Computed values

| Compound | Space group | Theory | Remark | Result |
|---|---|---|---|---|
| Zn2Ge | #225 | PET-MAD-S 1.6 (machine-learned potential) | without LO-TO splitting | highest Γ-point phonon frequency 146 1/cm |
| ZnHg3Te4 | #38 | BEEF-vdW | - | volume per atom 36.2 Å³ per atom |